Computed values

SrIn4 (space group I4/mmm); DFT-r2SCAN; unscreened Drude plasma frequency ħω_p: 4.23 eV; smallest principal value of unscreened ħω_p: 2.58 eV; lowest plasmon energy: 10.95 eV; quasi-static Q_LSPR (−ε1/ε2) at 633 nm: 0.01; solar absorptivity of the opaque material: 36 %; visible light transmittance of a 10 nm film: 14 %
Ta2Ru5GaB2 (space group P4/mbm); DFT-r2SCAN; unscreened Drude plasma frequency ħω_p: 3.44 eV; smallest principal value of unscreened ħω_p: 1.78 eV; lowest plasmon energy: 14.94 eV; solar absorptivity of the opaque material: 48 %; visible light transmittance of a 10 nm film: 17 %; hyperbolic bandwidth: 0.07 eV
MgIrPtZn (space group F-43m); DFT-r2SCAN; unscreened Drude plasma frequency ħω_p: 6.70 eV; lowest plasmon energy: 19.77 eV; quasi-static Q_LSPR (−ε1/ε2) at 633 nm: 0.41; solar absorptivity of the opaque material: 35 %; visible light transmittance of a 10 nm film: 26 %; average interband ε₂ between 800 and 2500 nm: 22
Ag8In (space group I4/mmm); DFT-r2SCAN; unscreened Drude plasma frequency ħω_p: 7.80 eV; smallest principal value of unscreened ħω_p: 7.68 eV; quasi-static Q_LSPR (−ε1/ε2) at 633 nm: 6.2; solar absorptivity of the opaque material: 12 %; visible light transmittance of a 10 nm film: 52 %; hyperbolic bandwidth: 0.00 eV
Zr4SnC2P (space group P-6m2); DFT-r2SCAN; unscreened Drude plasma frequency ħω_p: 3.05 eV; smallest principal value of unscreened ħω_p: 1.53 eV; lowest plasmon energy: 18.54 eV; solar absorptivity of the opaque material: 47 %; visible light transmittance of a 10 nm film: 26 %; hyperbolic bandwidth: 0.00 eV
Ba4Au (space group Pm-3m); DFT-r2SCAN; unscreened Drude plasma frequency ħω_p: 1.99 eV; lowest plasmon energy: 3.68 eV; extent of the optically clear region above the plasmon energy: 0.05 eV; quasi-static Q_LSPR (−ε1/ε2) at 633 nm: 1.1; solar absorptivity of the opaque material: 39 %; visible light transmittance of a 10 nm film: 53 %
VSn2 (space group Fddd); DFT-r2SCAN; unscreened Drude plasma frequency ħω_p: 2.04 eV; solar absorptivity of the opaque material: 44 %; visible light transmittance of a 10 nm film: 16 %; average interband ε₂ between 800 and 2500 nm: 36
Ca3Pd6Bi5 (space group Immm); DFT-r2SCAN; unscreened Drude plasma frequency ħω_p: 3.50 eV; smallest principal value of unscreened ħω_p: 3.16 eV; lowest plasmon energy: 11.99 eV; quasi-static Q_LSPR (−ε1/ε2) at 633 nm: 0.40; solar absorptivity of the opaque material: 44 %; visible light transmittance of a 10 nm film: 39 %
SrCuSn2 (space group Cmcm); DFT-r2SCAN; unscreened Drude plasma frequency ħω_p: 4.71 eV; smallest principal value of unscreened ħω_p: 2.45 eV; lowest plasmon energy: 12.06 eV; solar absorptivity of the opaque material: 45 %; visible light transmittance of a 10 nm film: 29 %; hyperbolic bandwidth: 0.00 eV
ZrCu5Al7 (space group Imm2); DFT-r2SCAN; unscreened Drude plasma frequency ħω_p: 4.19 eV; smallest principal value of unscreened ħω_p: 3.57 eV; lowest plasmon energy: 16.66 eV; solar absorptivity of the opaque material: 38 %; visible light transmittance of a 10 nm film: 15 %; hyperbolic bandwidth: 0.00 eV
CaY2Sb2 (space group P4/mbm); r2SCAN+rVV10; unscreened Drude plasma frequency ħω_p: 1.52 eV; smallest principal value of unscreened ħω_p: 1.27 eV; lowest plasmon energy: 14.24 eV; solar absorptivity of the opaque material: 58 %; visible light transmittance of a 10 nm film: 39 %; hyperbolic bandwidth: 0.00 eV
Zr2Pt3CuSi4 (space group P-4m2); DFT-r2SCAN; unscreened Drude plasma frequency ħω_p: 3.25 eV; smallest principal value of unscreened ħω_p: 1.97 eV; lowest plasmon energy: 19.80 eV; solar absorptivity of the opaque material: 49 %; visible light transmittance of a 10 nm film: 24 %; hyperbolic bandwidth: 0.00 eV
Nd2Ni5B4 (space group C2/m); DFT-r2SCAN; unscreened Drude plasma frequency ħω_p: 3.04 eV; smallest principal value of unscreened ħω_p: 2.28 eV; lowest plasmon energy: 16.09 eV; quasi-static Q_LSPR (−ε1/ε2) at 633 nm: 0.10; solar absorptivity of the opaque material: 45 %; visible light transmittance of a 10 nm film: 30 %
YHf2B6 (space group P6/mmm); DFT-r2SCAN; unscreened Drude plasma frequency ħω_p: 5.31 eV; smallest principal value of unscreened ħω_p: 5.12 eV; lowest plasmon energy: 20.50 eV; solar absorptivity of the opaque material: 51 %; visible light transmittance of a 10 nm film: 28 %; hyperbolic bandwidth: 0.00 eV
Pt4CuZn (space group P4/mmm); DFT-r2SCAN; unscreened Drude plasma frequency ħω_p: 6.91 eV; smallest principal value of unscreened ħω_p: 5.27 eV; lowest plasmon energy: 22.59 eV; quasi-static Q_LSPR (−ε1/ε2) at 633 nm: 0.65; solar absorptivity of the opaque material: 29 %; visible light transmittance of a 10 nm film: 24 %
Y6BiSb2As3 (space group C2/m); r2SCAN+rVV10; unscreened Drude plasma frequency ħω_p: 2.24 eV; smallest principal value of unscreened ħω_p: 2.17 eV; lowest plasmon energy: 15.65 eV; solar absorptivity of the opaque material: 62 %; visible light transmittance of a 10 nm film: 40 %; hyperbolic bandwidth: 0.00 eV
HfTi2Si (space group Cmcm); DFT-r2SCAN; unscreened Drude plasma frequency ħω_p: 3.24 eV; smallest principal value of unscreened ħω_p: 1.92 eV; lowest plasmon energy: 17.91 eV; quasi-static Q_LSPR (−ε1/ε2) at 633 nm: 0.17; solar absorptivity of the opaque material: 45 %; visible light transmittance of a 10 nm film: 27 %
Hf3Ru2Zn (space group P4/mmm); DFT-r2SCAN; unscreened Drude plasma frequency ħω_p: 2.34 eV; smallest principal value of unscreened ħω_p: 2.24 eV; lowest plasmon energy: 15.58 eV; solar absorptivity of the opaque material: 45 %; visible light transmittance of a 10 nm film: 20 %; hyperbolic bandwidth: 0.00 eV
Y3MgC4 (space group Immm); DFT-r2SCAN; unscreened Drude plasma frequency ħω_p: 2.96 eV; smallest principal value of unscreened ħω_p: 2.60 eV; lowest plasmon energy: 15.42 eV; quasi-static Q_LSPR (−ε1/ε2) at 633 nm: 0.06; solar absorptivity of the opaque material: 54 %; visible light transmittance of a 10 nm film: 44 %
LaAgAu2Al2 (space group P-3m1); DFT-r2SCAN; unscreened Drude plasma frequency ħω_p: 5.13 eV; smallest principal value of unscreened ħω_p: 3.18 eV; lowest plasmon energy: 11.85 eV; quasi-static Q_LSPR (−ε1/ε2) at 633 nm: 0.30; solar absorptivity of the opaque material: 37 %; visible light transmittance of a 10 nm film: 31 %
LuNiOsSi2 (space group I-4m2); DFT-r2SCAN; unscreened Drude plasma frequency ħω_p: 4.37 eV; smallest principal value of unscreened ħω_p: 3.90 eV; lowest plasmon energy: 18.49 eV; quasi-static Q_LSPR (−ε1/ε2) at 633 nm: 0.22; solar absorptivity of the opaque material: 44 %; visible light transmittance of a 10 nm film: 28 %
beta1-NdMg3; DFT-r2SCAN; unscreened Drude plasma frequency ħω_p: 4.37 eV; lowest plasmon energy: 11.16 eV; interband threshold energy Eib: 0.46 eV; quasi-static Q_LSPR (−ε1/ε2) at 633 nm: 0.06; solar absorptivity of the opaque material: 43 %; visible light transmittance of a 10 nm film: 22 %
MoNi2B4 (space group Immm); DFT-r2SCAN; unscreened Drude plasma frequency ħω_p: 3.76 eV; smallest principal value of unscreened ħω_p: 3.31 eV; lowest plasmon energy: 23.69 eV; solar absorptivity of the opaque material: 46 %; visible light transmittance of a 10 nm film: 26 %; hyperbolic bandwidth: 0.00 eV
La2Au4Ga3Si (space group P-4m2); DFT-r2SCAN; unscreened Drude plasma frequency ħω_p: 4.67 eV; smallest principal value of unscreened ħω_p: 3.35 eV; lowest plasmon energy: 12.97 eV; quasi-static Q_LSPR (−ε1/ε2) at 633 nm: 0.07; solar absorptivity of the opaque material: 40 %; visible light transmittance of a 10 nm film: 26 %